Computed values

Q: What does SOGGA give for MoPt2Cu (P4/mmm) (remark: doubtful: it includes the strain energy of another functional's geometry)?
A: The ΔH_f is -0.30 eV/atom.

Q: What does LAK give for Al8Pt3Ru5 (Pm-3m)?
A: The ΔH_f is -0.98 eV/atom.